DFT results

When BaMg3Au2 in P6/mmm is calculated with DFT-r2SCAN, the Vzz at the Au nucleus is 18.1 ×10²¹ V/m², the EFG asymmetry (Au) is 0.03, the magnitude of e²qQ/h at the Au site is 240 MHz and the highest-frequency Au NQR line is 120 MHz.
When NbVIr2 in P4/mmm is calculated with DFT-r2SCAN, the Vzz at the Ir nucleus is 7.41 ×10²¹ V/m², the EFG asymmetry (Ir) is 0.07, the magnitude of e²qQ/h at the Ir site is 146 MHz and the highest-frequency Ir NQR line is 73.1 MHz.
We ran DFT-r2SCAN on SrPt2In5 in Immm and found that its Vzz at the Pt nucleus is 5.76 ×10²¹ V/m² and its EFG asymmetry (Pt) is 0.09.
We ran DFT-r2SCAN on WMnIr2 in I4/mmm and found that its Vzz at the Ir nucleus is 2.74 ×10²¹ V/m² and its EFG asymmetry (Ir) is 0.00.
When RbAuI6 in P-1 is calculated with r2SCAN+rVV10, the Vzz at the Au nucleus is 13.1 ×10²¹ V/m² and the EFG asymmetry (Au) is 0.56.
We ran r2SCAN+rVV10 on Ba6IrP2I3 in C2/m and found that its Vzz at the Ir nucleus is -0.85 ×10²¹ V/m², its EFG asymmetry (Ir) is 0.06, its magnitude of e²qQ/h at the Ir site is 16.8 MHz and its highest-frequency Ir NQR line is 8.40 MHz.
We ran DFT-r2SCAN on Ni4Pd2Pt in Cmmm and found that its Vzz at the Pt nucleus is 6.68 ×10²¹ V/m² and its EFG asymmetry (Pt) is 0.06.
We ran r2SCAN+rVV10 on NiIrSb6 in C2/m and found that its Vzz at the Ir nucleus is -3.89 ×10²¹ V/m², its EFG asymmetry (Ir) is 0.47, its magnitude of e²qQ/h at the Ir site is 76.8 MHz and its highest-frequency Ir NQR line is 39.8 MHz.